Computed values

compound & space group & system & theory & ionization energy [eV] \\
\hline
Y2CF2 & - & film, in (11-20) orientation,, about 7 Å thick (on the ordered crystal's own axes), with Sc for the outermost Y & N12 & 3.70 \\
SnMnS4 & P2/m & two-dimensional structure, 1 layer & rVV10+SOC & 6.40 \\
Rb4SSe & R-3m & (11-20) facet, 5.5 Å film & DFT-r2SCAN & 3.17 \\
Ca2AlGeAs & P21/m & (010) surface, 8.5 Å film & HSEsol & 3.84 \\
MoNCl3 & P-1 & sheet, 1 layer & DFT-r2SCAN & 8.04 \\
Ga3B2P3Sb2 & R3m & (11-20) surface, 7.5 Å film & DFT (LDA) & 5.08 \\
FeYF6 & Fm-3m & (001) facet, 8.2 Å film & r2SCAN+rVV10 & 8.42 \\
WGaInO6 & P-421m & (100) facet, 9.4 Å film & DFT-r2SCAN & 7.71 \\
MgZr3Pt2PdAl2 & Amm2 & (110) surface, 3.5 Å film & r2SCAN+SOC & 3.75 \\
GaAl2PAs2 & Imm2 & (010) facet, 11.9 Å film & DFT-PBEsol & 5.28 \\
lithium metatitanate & C2/c & (010) facet, 4.3 Å film & WC & 5.88 \\
Mg2Cd3Te5 & C2 & (100) surface, 15.3 Å film & DFT-r2SCAN & 5.47 \\
LaSeO3F & P21/m & (001) surface, 20.1 Å film & DFT-HSE06 & 6.05 \\
Ga3In2P2Sb3 & Cm & (010) facet, 8.5 Å film & vdW-DF3-opt1 & 5.00 \\
ZrHf2S4Te2 & C2/m & two-dimensional structure, 1 layer & HSE12s+SOC & 5.35 \\
CdBeSe2 & Pmc21 & (010) facet, 13.9 Å film & DFT-HSE06 & 5.94 \\